Simulation summary

## HfZrO4 (HZO) (Pc, monoclinic), point defect Pt_Hf, polar orthorhombic phase, Hf and Zr in alternate (001) planes, charge -1, spin 1/2, about C1 symmetry, nucleus: Zr with 7 O at 2.03 to 2.28 Å, 3.22 Å from the atom with the most spin
r2SCAN on HSE06 geometries results
remark: hardly checked against measurements for such a metal; the isotropic part lacks core polarization; in a test radical the isotropic part was over 25% off the all-electron value
anisotropic component (A∥ − A_iso)/2 of the ⁹¹Zr hyperfine tensor: 0.19 MHz

## monoclinic zirconium oxide, Si_Zr–Ti_Zr, charge +1, spin 1/2, about C1 symmetry, nucleus: Zr with 7 O at 2.04 to 2.28 Å, 2.18 Å from the atom with the most spin
DFT-HSE06 results
remark: a lower, rearranged state exists; the isotropic part lacks core polarization
anisotropic component (A∥ − A_iso)/2 of the ⁹¹Zr hyperfine tensor: -0.94 MHz